Ge7S8 (Imm2)
functional: r2SCAN+D4
net magnetic moment μ: 0.00 μB/atom

Zn4AlO5 (I-4, No. 82)
functional: r2SCAN
width of the transparency window above the lowest plasmon: 3.31 eV
hyperbolic bandwidth: 0.00 eV
CIELAB chroma C*ab: 65
L*: 30
CIELAB red–green component: 58
CIELAB b*: 29

MgBeC (P4/nmm, No. 129)
functional: HSE06
calculated minimum direct band gap: 2.62 eV

AgBiP2Se6 (R3, No. 146)
functional: r2SCAN
K0: 17 GPa